Simulation summary

PW6B95-D3(BJ)//ωB97X-D3(BJ) predicts that the formation of RuHBr(CO)₄ from Ru(CO)₄ and HBr by gas-phase oxidative addition (remark: the same calculation in ωB97M-V missed its lab check on transition metals' reaction enthalpies) has a heat of reaction ΔH at 298 K of -146.1 kJ/mol.
HSE06-D3(BJ)//r²SCAN+rVV10 gives the etch step Cl2(g) → Cl (on a further Si) + Cl (on the site's neighbour Si), with the surface's Si-Si parted, and Si-H formed (the first reaction of Cl2 near the Si-Si back bond of (*GeH)(*Si)2SiH) on H-covered Si₀.₅Ge₀.₅(100) surface (2×1, 1 H on each dimer atom) (near the site: one Si that starts bonded to Si at 2.35, Ge at 2.38, Ge at 2.40 and Ge at 2.41 Å, 1.22 nm² cell) (remark: not checked against measurements; one random arrangement of the alloy) an adsorption energy E_ads before reaction (negative = exothermic) of -0.30 eV and an energy change on forming the product from the separated reactants of -1.74 eV.
r²SCAN on r²SCAN+rVV10 geometries gives the reaction Se-Se + H2 → Se-H + H-Se of one molecule with one Se-Se bond in GeSe₂ with an amorphous structure (averaged over 2 representative bonds) (remark: barely checked against measurements; a learned potential made the glass; probably about 0.2 eV too low, to judge by coupled cluster on molecules) a transition-state energy relative to the gas-phase molecule and pristine glass of 1.86 eV and an ETS − E(lowest state of the molecule beside the bond) of 1.78 eV.
hybrid DFT (HSE06) predicts that Li on Al's site next to Mg on Al's site in wurtzite AlN [P63mc] (charge 0, spin 3/2, about Cs symmetry, nucleus: Mg with 4 N at 2.00 to 2.08 Å, part of the defect, 2.08 Å from the atom with the most spin) (remark: the isotropic part lacks core polarization) has a ²⁵Mg isotropic hyperfine coupling constant of 0.92 MHz and an axial component b of the ²⁵Mg hyperfine tensor (A∥ = A_iso + 2b) of -0.47 MHz.
harmonic transition-state theory on r²SCAN+rVV10//rev-vdW-DF2 gives Al(CH₃)₃* → Al(CH₃)₂* + CH₃* on (CH₃)₃CN-precovered Mo(321) (3.0 (CH₃)₃CN/nm²) (A = 1.67 nm²) (remark: the same calculation in rev-vdW-DF2 missed its lab check on clean surfaces' barriers; it may split as it lands; the layer has a lower arrangement that the search missed; the layer rearranges into a higher form than its reference, and a lower one may exist; the search may have missed a lower arrangement of the layer; may be too fast, as any rise to the separated fragments isn't counted) a log10 of the rate constant of the forward reaction in s⁻¹ at 200 °C of 10.4, a log10 of the rate constant of the forward reaction in s⁻¹ at 300 °C of 10.8 and a log10 of the rate constant of the forward reaction in s⁻¹ at 400 °C of 11.1.
HSE06 on r²SCAN geometries gives a Zn atom (bonded to 4 O at 1.86 to 2.09 Å) in amorphous In-Zn oxide (In:Zn = 2:1) (defect-free, quenched sample 6) (remark: such values missed their lab check; a learned potential made the glass) a ⁶⁷Zn quadrupolar coupling constant C_Q of 26.1 MHz.
BEEF-vdW on rescaled rev-vdW-DF2 geometries predicts that one Mg atom filling a single Si vacancy in the uppermost plane of the Ni/Si-terminated NiSi (010) facet (lattice parameters b < a < c) (remark: the same calculation in rev-vdW-DF2 missed its lab check on pure metals) has a substitutional energy of Mg at the Si site (μ_Mg and μ_Si from the pure solids) of -0.37 eV and a segregation energy relative to the equivalent site 5.0 Å below the surface (negative if this site is favored) of -1.10 eV.
DFT (PBEsol) predicts that Agᵢ in rhombohedral AlLaO₃ [R3̄c] (in the energetically most favorable arrangement on its migration route) (remark: rough, as the host's stress is far from linear; a rival form or path lies close; not checked against measurements) has a ΔV_rel (q = +1, EF = EV) of 23.6 Å³ and a relaxation volume of the defect with charge +1, electron chemical potential at the CBM of 22.5 Å³.
DD-PBE0 on HSE06 geometries predicts that Irᵢ in hexagonal GaN (charge 0, spin 1/2, about Cs symmetry, nucleus: Ga with 4 N at 1.91 to 1.96 Å, 4.28 Å from the atom with the most spin) (remark: the isotropic part lacks core polarization) has a ⁶⁹Ga isotropic hyperfine coupling of -10.8 MHz and a ⁶⁹Ga anisotropic hyperfine parameter b (A∥ = a + 2b) of -0.44 MHz.
hybrid DFT (HSE06) gives the (Sn_Hf–Oᵢ) defect complex in monoclinic HfO₂ [P2₁/c] (charge -1, spin 1/2, about C1 symmetry, nucleus: Hf with 8 O at 2.06 to 2.32 Å, 2.1 Å from the atom with the most spin) (remark: this charge is never the stable one; the isotropic part lacks core polarization) a principal component of A(¹⁷⁷Hf) with the smallest absolute value of -25.8 MHz, a ¹⁷⁷Hf principal hyperfine coupling constant (middle by magnitude) of -26.3 MHz and a ¹⁷⁷Hf HFC principal value Aii (greatest in magnitude) of -27.8 MHz.
r²SCAN+rVV10 on rev-vdW-DF2 geometries predicts that an ordered monolayer of the alcohol C10H5F17O (R-OH → RO* + H*, R = 1H,1H,2H,2H-perfluorodecyl, H* on a surface anion) on bare (11̄02) surface of α-Al₂O₃ (3.08 molecules per square nanometre, with 3 in the computational cell) (remark: this kind of calculation missed its lab check; such changes were mostly too negative) has a coating-induced vacuum level shift without band bending of 0.31 eV.
ωB97M-V//r²SCAN+rVV10 with a CCSD(T) cluster correction predicts that the etch step (*N)2(*NH)SiF + HF(g) + NH3(g) → (*N)2SiF2···*NH2 + NH3(g) (HF adding across the Si-N back bond (to *NH), with NH3 as the proton's relay) on β-Si3N4(0001) with 6.0 NH2 and 6.0 NH per nm² (1.50 nm² cell) (remark: r2SCAN+rVV10 missed its lab check on barriers) has an activation barrier relative to the adsorbed state of 1.90 eV, an energy of the transition state relative to the isolated reactants of 0.79 eV, a reverse activation energy from an intermediate of 1.02 eV and a max_(i<j) (Ej − Ei) along the reaction path, including desorption of 1.90 eV.